Computed values

H3PO4 attack on Si(OH)2F-OH in water with cleavage of the Si-O bond, associative attack at 1 molar etchant, with 3 more water molecules included explicitly by r2SCAN-D4/SMD//B3LYP-D4 (remark: this method missed its lab check; in ωB97M-V/SMD it lies below a neighboring minimum, so is no barrier from that side) => ΔG‡(TS2, H transfer) measured from the separated reactants at 25 °C 18.7 kJ/mol
perovskite SrTiO3 with 2 Y for Ti and 1 O vacancy in 4 formula units, lowest arrangement found, stress-free, space group Pm, pseudocubic axes a ≤ b ≤ c by r2SCAN+rVV10 (remark: this method missed its lab check; omits the quantum motion that keeps real SrTiO3 non-polar) => frequency of the soft mode polarized along a 148 cm-1, b-axis soft-mode frequency 222 cm-1, soft phonon frequency for polarization along c 139 cm-1, fractional soft-mode contribution to ε_ion along a 0.14, soft-mode share of the b-axis lattice permittivity 0.14, Δε_soft/ε_ion along c 0.23